First-principles data

FrSbO3 (R-3) | hybrid DFT (HSE06) | computed VBM–CBM gap: 4.0 eV
Pt2SnSb (Pmma) | DFT (r2SCAN) | computed VBM–CBM gap: 0.0 eV
LaBr2F (P6_3/mmc) | r2SCAN+D3 | computed VBM–CBM gap: 4.1 eV
Al2BAs2O8(AsO4) (C2) | GW (G0W0 from r2SCAN) | computed VBM–CBM gap: 7.8 eV